r2SCAN run on BaHgF4 [#15] finished: mercury electric field gradient (Vzz) = -30.9 ×10²¹ V/m², electric field gradient asymmetry η at the mercury nucleus = 0.90
r2SCAN run on TiIrPtZn [#119] finished: iridium electric field gradient (Vzz) = 10.7 ×10²¹ V/m², electric field gradient asymmetry η at the iridium nucleus = 0.00